Simulation summary

hexaiododisilane (R-3, rhombohedral) | r2SCAN+rVV10 shifted to the HSE06 gap | onset of direct absorption at 1 per μm 3.85 eV | calculated onset above band gap 0.16 eV | onset of direct absorption at 10 per μm 4.06 eV | direct absorption at 589 nm 0.00 per μm | efficiency of an ideal solar cell 0.5 μm thick by direct absorption 0.2 %
LaRh3Sb2 (C2/m, monoclinic) | r²SCAN | resistivity times mean free path along worst axis 80.7 ×10⁻¹⁶ Ω m²